With DFT (r2SCAN), we obtain for Bi_{Te} (site 1 of 2) in monoclinic MgCu2SiSTe3 in Cm (substitution level 1/12) a lattice parameter along the a axis of 8.457 angstrom, a lattice constant b of 8.421 angstrom, a c of 7.015 angstrom, a ⟨dNN⟩ (dopant site, 4-fold coordination) of 2.710 angstrom and a change in average atomic volume of 0.528 %.

Calculations on NbMoSe4 in C2/m with PET-OMat-S (machine-learned potential) (remark: doubtful: it includes the strain energy of another functional's geometry) yield a formation energy per atom of -0.7 eV per atom.